First-principles data

When Ba2CaCu2Si2 (space group R-3m) (no spin) is calculated with r2SCAN+rVV10, the theoretical density is 4.16 g cm⁻³, the cohesive energy of the solid is 3.87 eV/atom and the density of states at the Fermi level is 0.582 per eV per atom.
When tetragonal AlLaN2 (space group P4/nmm) is calculated with HSE, the computed VBM–CBM gap is 0.84 eV.
When tetragonal ordered Cs0.5Rb0.5ScO2 (space group P4mm) is calculated with r2SCAN+rVV10, the volume is 18.1 Å3/atom.
When Cs4NaSnWO3F9 (space group P21/m) is calculated with HSE, the computed smallest valence-to-conduction band separation at the same k-point is 5.31 eV and the computed E_gap with SO coupling is 5.31 eV.
We ran r²SCAN on the rhombohedral Os3WZr2 (20-25) surface (space group R-3m) and found that its vacuum work function is 3.76 eV.
When Ti2O3 (R-3c) is measured, the density is 4.585 g/cm³ (X-ray density). We ran GGA-PBEsol on corundum-type Ti2O3 (space group R-3c) and found that its theoretical density is 4.69 g cm⁻³, its energy above the convex hull of competing phases is 19 meV/atom and its density of states at the Fermi level is 0.42 per eV per atom.
We ran r²SCAN on orthorhombic AlCoLa (space group Pnma) and found that its volume is 19.3 Å3/atom.
We ran r²SCAN on trigonal Zr2Sc2LuCsN6 (space group P-3m1) and found that its volume is 18.4 Å3/atom.
We ran r²SCAN on monoclinic FeMg11GdSi11O36 (space group Pm) and found that its ΔEf is -2.78 eV/atom.
We ran r²SCAN on the orthorhombic Zr4BN (110) surface (space group Cmmm) and found that its surface energy σ is 1.85 J/m2.
When rhombohedral CrAuO2 (space group R-3m) is calculated with r²SCAN, the theoretical density is 9.72 g cm⁻³, the energy above the convex hull of competing phases is 49 meV/atom and the cohesive energy of the solid is 4.74 eV/atom.
We ran r²SCAN on the (410) face of orthorhombic TiSi (titanium monosilicide) (space group Pnma) and found that its vacuum work function is 4.45 eV.